{"compound": "NiAgMn₃", "space_group": "Cm", "method": "DFT-LDA", "net magnetic moment μ [Bohr magnetons per atom]": 2.15}